A Zn atom (bonded to 4 O at 1.92 to 2.00 Å) (the lower in coupling of 2 such) in a-In–Ga–Zn–O with cation ratio In:Ga:Zn = 1:3:6 (sample 6, generated by quenching, no defect introduced) was studied in r²SCAN (remark: such values missed their lab check; a learned potential made the glass), where its ⁶⁷Zn NQCC (C_Q) equals -15.9 MHz and its EFG asymmetry parameter η equals 0.53.
A Zn atom (bonded to 4 O at 1.94 to 2.04 Å) in a-In–Ga–Zn–O with cation ratio In:Ga:Zn = 2:1:3 (sample 4, generated by quenching, no defect introduced) was studied in r²SCAN (remark: such values missed their lab check; a learned potential made the glass), where its ⁶⁷Zn NQCC (C_Q) equals -21.2 MHz and its EFG asymmetry parameter η equals 0.45.
Within HSE06 on r2SCAN geometries, a Zn atom (bonded to 4 O; 2.94 Å from the defect) at an O vacancy (charge +2; the missing O was bonded to 4 Zn; nearest metals Zn at 1.9 Å, Zn at 2.1 Å, Zn at 2.4 Å, Zn at 2.9 Å and Zn at 2.9 Å) in amorphous ternary oxide containing indium and zinc in a mole ratio of 1 to 3 (remark: such values missed their lab check; a learned potential made the glass; the sign means little, as η is near 1) is found to have a ⁶⁷Zn NQCC (C_Q) of 20.1 MHz.
Within HSE06 on r2SCAN geometries, a Zn atom (bonded to 4 O; 2.93 Å from the defect) at interstitial H (charge -1; as H on metal; nearest metals Zn at 1.6 Å, Zn at 1.8 Å, Zn at 2.9 Å, In at 2.9 Å and In at 3.1 Å) in amorphous ternary oxide containing indium and zinc in a mole ratio of 2 to 1 (remark: such values missed their lab check; a learned potential made the glass; usually not the lowest form at this charge) is found to have a ⁶⁷Zn NQCC (C_Q) of -10.7 MHz.
Within HSE06 on r2SCAN geometries, a Zn atom (bonded to 4 O; 3.20 Å from the defect) at two interstitial H from a split H2 (charge 0; as one H on metal and a hydroxyl; the metals nearest to either H are Zn at 1.6 Å, Zn at 2.4 Å, Zn at 2.5 Å, In at 2.6 Å and In at 2.7 Å) in amorphous In-Zn oxide (In:Zn = 1:5) (remark: such values missed their lab check; a learned potential made the glass; includes a lasting rearrangement of the glass) is found to have a ⁶⁷Zn NQCC (C_Q) of 27.9 MHz.
Within r²SCAN, a Zn atom (bonded to 4 O; 3.12 Å from the defect) at an O vacancy (charge 0; the missing O was bonded to 4 Zn; nearest metals Zn at 1.4 Å, Zn at 1.6 Å, Zn at 1.7 Å, Zn at 2.3 Å and Zn at 3.1 Å) in amorphous ternary oxide containing indium and zinc in a mole ratio of 1 to 2 (remark: such values missed their lab check; a learned potential made the glass; the sign means little, as η is near 1) is found to have a ⁶⁷Zn NQCC (C_Q) of -13.4 MHz and an EFG asymmetry parameter η of 0.99.
A Zn atom (bonded to 4 O; 2.86 Å from the defect) at interstitial H (charge +1; as a hydroxyl; nearest metals Zn at 2.3 Å, Zn at 2.3 Å, Zn at 2.4 Å, Zn at 2.6 Å and Zn at 2.9 Å) in amorphous ternary oxide containing gallium and zinc in a mole ratio of 1 to 5 was studied in r²SCAN (remark: such values missed their lab check; a learned potential made the glass), where its ⁶⁷Zn NQCC (C_Q) equals -15.1 MHz and its EFG asymmetry parameter η equals 0.30.
Within LAK on r2SCAN geometries, a Zn atom (bonded to 4 O; 2.46 Å from the defect) at interstitial H (charge +1; as a hydroxyl; nearest metals Zn at 2.4 Å, Zn at 2.5 Å, Ga at 2.6 Å, Zn at 2.7 Å and Ga at 3.4 Å) in amorphous ternary oxide containing gallium and zinc in a mole ratio of 1 to 2 (remark: such values missed their lab check; a learned potential made the glass; includes a lasting rearrangement of the glass) is found to have a ⁶⁷Zn NQCC (C_Q) of 30.1 MHz.